Computed values

A neutral Br_i center in trigonal YTlGeBr6 [P312] (27-atom cell) was studied in HISS, where its calculated width of the largest electronic gap close to EF equals 2.919 eV, its calculated E_gap (HOMO-LUMO) equals 0.868 eV, its net spin magnetisation per cell equals 1 μB and its highest spin magnetic moment among all atomic sites equals 0.240 μB.

hexagonal CoPt2 [P-62m] was studied in PBEsol (remark: doubtful: the average over energy may be far from the value at the Fermi level itself, and can even change the other way), where its spin polarisation of the electronic states near the Fermi level equals -50.36 %.

trigonal RbKCd2As2 (11-20) [P-3m1] (9.0 Å film) was studied in HSE06, where its E_vac − E_CBM equals 2.77 eV.

Cl substituting for Se (site 2 of 3) in V2Sn2S5Se3 [Pm] (1 in 6) was studied in vdW-DF2 (remark: doubtful: it includes the strain energy of another functional's geometry), where its substitution energy equals -1.60 eV.

orthorhombic silver tetrathioarsenate [Pmn2_1] was studied in HISS, where its calculated Eg (direct) equals 2.169 eV.

trigonal PdPt2NiGe2 (11-20) [P3m1] (8.0 Å film) was studied in BEEF-vdW (remark: doubtful: it includes the strain energy of another functional's geometry), where its surface energy per unit area equals 1.31 J/m^2.

SnGe3Se3Te [R3m] was studied in BEEF-vdW, where its harmonic mean of the directional hole effective masses equals 0.374 m0.

A neutral Mg_Al center in tetragonal MgRh2Al [P4/mmm] (32-atom cell, from the pure elements) was studied in r2SCAN, where its defect formation enthalpy ΔHf equals 1.62 eV.